Computed values

r2SCAN+rVV10 predicts that the reaction PH2C(CH3)3(g) → PHC(CH3)3* + H* (dissociative adsorption) at the two atoms of one dimer (bare Si and bare Si) on otherwise H-terminated Si(001)-(2×1) (2.36 nm² cell) has a d(P–Si) at the TS (bond formed) of 2.27 angstrom, a d(H–Si) at the TS (bond formed) of 2.10 angstrom, a TS bond length of the P–H bond that is cleaved of 1.56 angstrom and a lower bound on the TS imaginary frequency of 808 cm⁻¹. r2SCAN+rVV10 predicts that the reaction PH3(g) → PH2* + H* (dissociative adsorption; PH2 goes to the Si atom and H to the Ge atom) at the two atoms of one dimer (bare Si and bare Ge) on clean Si0.75Ge0.25(001)-(2×1) surface of a layer commensurate with the silicon lattice (−1.0% in-plane strain) (2.36 nm² cell) (remark: one random arrangement of the alloy) has a d(P–Si) at the TS (bond formed) of 2.28 angstrom, a d(H–Ge) at the TS (bond formed) of 1.97 angstrom, a TS bond length of the P–H bond that is cleaved of 1.63 angstrom and a lower bound on the TS imaginary frequency of 905 cm⁻¹.